{"compound": "CaSnP2Se6", "space_group": "P-1", "method": "r2SCAN meta-GGA", "magnetic moment [μB per atom]": 0.00}
{"compound": "Ti5MgK2O12", "space_group": "Amm2, No. 38", "method": "r2SCAN meta-GGA", "magnetic moment [μB per atom]": 0.00}
{"compound": "Ra2P2S6", "space_group": "R-3m, No. 166", "method": "r2SCAN+rVV10", "magnetic moment [μB per atom]": 0.00}
{"compound": "Al2OsTc", "space_group": "Fm-3m, No. 225", "method": "r2SCAN meta-GGA", "magnetic moment [μB per atom]": 0.00}